First-principles data

Task: estimate the r²SCAN result for an O atom (bonded to 1 In, 1 Ga and 2 Zn; 2.82 Å from the defect) at interstitial H (charge +1; as a hydroxyl; nearest metals Ga at 2.3 Å, Zn at 2.4 Å, Zn at 2.5 Å, Ga at 2.6 Å and Zn at 3.2 Å) in amorphous InGaZnO₄ quenched at 3 K/ps (remark: such values missed their lab check; a learned potential made the glass).
Answer: oxygen-17 quadrupolar coupling C_Q 2.46 MHz and EFG tensor asymmetry 0.79